DFT results

With r2SCAN ΔSCF on r2SCAN+rVV10 geometries, we obtain for a C atom (in a molecule with no bond to the surface; bonded to H, 2 C and Ru; one of 5 alike) of intact adsorbed (2,4-dimethylpentadienyl)(ethylcyclopentadienyl)ruthenium on α-cristobalite SiO2(101) with 4.9 single silanols per nm² (coverage 0.61 per nm²) (remark: its lab check passed, but had no case like this) a core-level C 1s binding energy (from the vacuum level of the adsorbate-free surface, calibrated to one measured line) of 290.21 eV.